DFT results

CrMo2O8 [P-3m1] / HSE12s / maximum spin magnetic moment on a single atom: 2.314 μ_B
Cu2HgPbS2Se2 [Fmm2] / PBEsol+D3(BJ) (remark: doubtful: it includes the strain energy of another functional's geometry) / ΔH_f: -0.18 eV/atom
NaLiZnO2 [P3m1] / DFT (LDA) / electron effective mass m*: 0.29 m₀
Au8Ba2Bi3As [Pm] / WC (remark: doubtful: it includes the strain energy of another functional's geometry) / ΔH_f: -0.28 eV/atom
La2Ir3CuIn4 [P-4m2] / DFT-r2SCAN / ΔH_f: -0.44 eV/atom
Nb2TaW6 [C2/m] / DFT-r2SCAN / density of electronic states g(E) within roughly 0.2 eV on either side of the Fermi level: 0.405 states/eV per atom
In4GaAlN6 [P3], strained +1.5% in shear between [11-20] and [1-100] / DFT-r2SCAN / mean nearest-neighbour (NN) spacing: 2.006 angstrom / smallest first-neighbour distance of aluminum: 1.873 angstrom / d_max from Al to its first coordination shell: 1.942 angstrom
RhNi4Al5 [P3m1], at a pressure of 2 GPa / SOGGA / V/N: 12.6 Å³/atom
HfTi2Ga4 [Immm] / DFT-PBEsol / ΔH_f: -0.46 eV/atom
Zr4Pt2NiPd [Pm], biaxial ε_∥ = -0.8%, (001) plane / r²SCAN+rVV10 / density of electronic states g(E) within roughly 0.2 eV on either side of the Fermi level: 0.713 states/eV per atom
TiTa2NiSi4 [Pm] / PBEsol+DMFT / calculated energy gap: 0.00 eV
Mo4GeC2As [P-6m2] / DFT-r2SCAN / volumetric mass density: 8.637 g/cm^3 / mean nearest-neighbour (NN) spacing: 2.272 angstrom / lattice parameter a: 3.181 angstrom / unit-cell edge length c: 12.18 angstrom / mean distance d_avg of the 3 nearest atoms from the Mo site: 2.135 angstrom